{"formula": "ordered BaMg1.5Cd0.5", "sg": "R-3m, rhombohedral", "xc": "anisotropic Eliashberg theory in PBEsol", "superconducting temperature by anisotropic Eliashberg theory [K]": 3.8}
{"formula": "Li3MgCd2Sb3", "sg": "Imm2", "xc": "optB86b-vdW", "density [g/cm³]": 4.77}
{"formula": "GaTeCl", "sg": "Pca21, orthorhombic", "xc": "HSE06 hybrid DFT", "calculated band gap [eV]": 3.36}
{"formula": "Li4Rh7P6", "sg": "Im-3m, cubic", "xc": "a learned potential, quasi-harmonic to first order, on a structure that the potential relaxed and DFT didn't", "thermal expansion along c at 300 K by a learned potential [10⁻⁶/K]": 8.2}
{"formula": "Zr4PSI4", "sg": "P2/m, monoclinic", "xc": "DFT-LDA", "net moment [μB per atom]": 0.00}
{"formula": "Rh2BeP2", "sg": "P42/nmc", "xc": "r2SCAN meta-GGA", "net moment [μB per atom]": 0.00}
{"formula": "Sr3Ga2N4", "sg": "C2/c, monoclinic", "xc": "r2SCAN meta-GGA", "electronic permittivity": 5.82, "lowest optical vibration at Γ [cm⁻¹]": 84, "highest vibration at Γ, with the longitudinal shift [cm⁻¹]": 650, "mean frequency of the polar vibrations [cm⁻¹]": 181}
{"formula": "BaGaGeH", "sg": "P3m1, trigonal", "xc": "r2SCAN+rVV10", "volume [Å³ per atom]": 20.9}
{"formula": "MnPtI6", "sg": "R-3, rhombohedral", "xc": "r2SCAN+U", "holes' least distance to the next band, among the states near their edge [eV]": 0.04, "hole mass in the lightest direction [mₑ]": 0.68, "hole mass in the heaviest direction [mₑ]": 3.18, "holes' distance to the next band at their edge [eV]": 0.19}
{"formula": "ordered GeI0.5Cl3.5", "sg": "Cm, monoclinic", "xc": "rev-vdW-DF2", "calculated least direct gap [eV]": 2.60}
{"formula": "Ag3Ga", "sg": "Pmmn, orthorhombic", "xc": "r2SCAN meta-GGA", "volume [Å³ per atom]": 16.9}
{"formula": "PbBrCl3", "sg": "P-1, triclinic", "xc": "r2SCAN meta-GGA", "electronic permittivity by r2SCAN": 4.59}
{"formula": "tin(II) monofluorophosphate (SnPO3F)", "sg": "Pnma, orthorhombic", "xc": "r2SCAN+rVV10", "net moment [μB per atom]": 0.00}
{"formula": "HfVH3", "sg": "P4/nmm, tetragonal", "xc": "r2SCAN meta-GGA", "energy of formation [eV per atom]": -0.40}
{"formula": "ordered BaHf0.75Ti0.25O3", "sg": "Im-3m, cubic", "xc": "r2SCAN meta-GGA", "density [g/cm³]": 7.79, "energy above competing phases [meV/atom]": 10, "cohesive energy [eV/atom]": 6.88}
{"formula": "TaCrH3", "sg": "P4/nmm, tetragonal", "xc": "r2SCAN meta-GGA", "net moment [μB per atom]": 0.00}